Calculated properties

tetragonal La3AuN3 in P4/mmm
functional: DFT-r2SCAN
density of states within about 0.2 eV of the Fermi level: 0.254 states/eV per atom
shear modulus (Hill average): 65.41 GPa
Young's modulus (Hill average): 167.3 GPa
elastic constant C11: 197.4 GPa
elastic constant C12: 83.23 GPa
elastic constant C13: 74.18 GPa

Ba2Au2Zn in C2/m
functional: vdW-DF3-opt2
density of states within about 0.2 eV of the Fermi level: 0.663 states/eV per atom

rhombohedral Mo3W3Si2 in R32, +2% (0001) biaxial strain
functional: HSEsol+SOC
density of states within about 0.2 eV of the Fermi level: 0.337 states/eV per atom
energy relative to the unstrained cell: 17.53 meV/atom
mean in-plane stress, positive in tension: 9.499 GPa

orthorhombic TaCoCu2 in Pmmn
functional: DFT-PBEsol
density of states within about 0.2 eV of the Fermi level: 0.471 states/eV per atom

Ti2InN in R3m
functional: DFT-r2SCAN
density of states within about 0.2 eV of the Fermi level: 0.551 states/eV per atom
mean Fermi velocity: 2.902 10⁵ m/s

cubic TaRu3 in Pm-3m, lattice fixed to that of VRu3
functional: DFT-HSE06
density of states within about 0.2 eV of the Fermi level: 0.777 states/eV per atom
mean Fermi velocity: 6.676 10⁵ m/s
shear modulus (Hill average): 177.4 GPa
Young's modulus (Hill average): 469.8 GPa
elastic constant C11: 573.1 GPa
elastic constant C12: 381.2 GPa

tetragonal Zr4CuNi in I422
functional: DFT-PBEsol
density of states within about 0.2 eV of the Fermi level: 1.038 states/eV per atom
shear modulus (Hill average): 25.65 GPa
Young's modulus (Hill average): 71.99 GPa
elastic constant C11: 172.5 GPa
elastic constant C12: 113.3 GPa
elastic constant C13: 98.58 GPa

trigonal Au4In3Sb3 in P3m1, (0001) plane strained biaxially by +2%, remaining dimensions unchanged
functional: OFR2
density of states within about 0.2 eV of the Fermi level: 0.393 states/eV per atom

rock-salt ZnS in Fm-3m
functional: PBEsol+D3(BJ)
density of states within about 0.2 eV of the Fermi level: 0.237 states/eV per atom
mean Fermi velocity: 3.677 10⁵ m/s
energy relative to the P63mc structure: 208.2 meV/atom

rhombohedral FeNi in R-3m
functional: WC
density of states within about 0.2 eV of the Fermi level: 0.944 states/eV per atom
mean Fermi velocity: 3.424 10⁵ m/s
spin polarisation near the Fermi level: -41.11 %
largest spin moment on one atom: 2.395 μB
lab value: Fe0.5Ni0.5 (alloy, Fm-3m): ordered moment 2.54 μB (single crystal, for Fe, 300 K, disordered, neutron scattering)

hexagonal Al in P6/mmm
functional: DFT-PBEsol
density of states within about 0.2 eV of the Fermi level: 0.507 states/eV per atom

tetragonal Ni7Ga in I4/mmm, lattice fixed to that of Fe7Ga
functional: DFT-r2SCAN
density of states within about 0.2 eV of the Fermi level: 1.031 states/eV per atom
spin polarisation near the Fermi level: -59.26 %
largest spin moment on one atom: 0.753 μB